DFT results

[rev-vdW-DF2] *MoO2I2 → *MoOI2 + *O on CO*-precovered Mo(110), 10.7 CO* nm⁻², A = 1.12 nm² (remark: the saddle has no imaginary mode on a rigid slab): length of the breaking Mo-O bond in the transition state = 3.14 angstrom, net Bader charge on the adsorbate in the activated complex = -0.94 e, ZPE correction to Ea,fwd = -0.01 eV
[rev-vdW-DF2] Ir(EtCp)(cod) adsorbed on Ir(100), cod: 1,5-cyclooctadiene (remark: this method missed its lab check on binding energies): harmonic Gibbs free energy of adsorption at 10 Pa and 200 °C = -0.42 eV, harmonic Gibbs free energy of adsorption at 10 Pa and 300 °C = -0.13 eV, harmonic Gibbs free energy of adsorption at 10 Pa and 400 °C = 0.16 eV
[RPBE on rescaled r²SCAN geometries] zirconium mononitride (ZrN) (space group No. 225), B interstitial defect (B_i), kick-out configuration with B on the N site, in equilibrium with 1 bar B2H6 and 1 bar H2, provided no compound precipitates (remark: not checked against measurements): log10 of the boron solubility (atoms per host atom) at 100 °C = -39.9, log10 of the boron solubility (atoms per host atom) at 400 °C = -19.6, log10 of the boron solubility (atoms per host atom) at 800 °C = -10.1
[ωB97X-D3(BJ)] transition state of the gas-phase abstraction Cu(P(CH3)3)Cp + H → Cu(P(CH2)(CH3)2)Cp + H2, doublet pathway: imag. freq. (abs. value) = 1508 cm⁻¹, Σq_Hirshfeld (atoms of reactant 1) = 0.03 e, summed atomic spin populations Σρ_spin of the reactant 1 fragment = 0.59